Computed values

HfVS$_{2}$Te$_{2}$ (P2/m), substitutional As on the Te site, 1-in-8 replacement by HSE06+D3(BJ) => density of states N(E) averaged over approximately E$_{F}$ ± 0.4 eV 0.304 states/eV per atom, spin polarisation of the electronic states near the Fermi level 31.71 %, M$_{tot}$ per cell 5.492 μB, maximum spin magnetic moment on a single atom 1.734 μB
fluorite-type AuIn$_{2}$, substitutional Cr on the Au site, 1-in-8 replacement by DFT (LDA) (remark: doubtful: it includes the strain energy of another functional's geometry) => energy of substitution 2.54 eV
rubidium chloride (R3m), substitutional Se on the Cl site (site 2 of 2), 1-in-14 replacement by DFT (LDA) => computed widest band gap in the vicinity of the Fermi level 2.809 eV, computed occupied-unoccupied gap 0.073 eV [lab value: undoped RbCl (NaCl type, Fm-3m): band gap = 8.2 eV]
La$_{2}$YLuO$_{6}$ (R3) by hybrid DFT (HSE06) => computed band gap E$_{g}$ 5.50 eV